Computed values

Task: estimate the HSE06 on r2SCAN+rVV10 geometries result for a free-standing (010) film of 6 cation layers cut from polar orthorhombic (Pca21) HfO2 (polar axis c, with 1 H2O taken up on each face per 26 Å² cell) (remark: not checked against measurements; sensitive to the arrangement of H; the k-mesh can miss a band edge).
Answer: electron affinity (from the bulk band edge, mean of both faces) 1.58 eV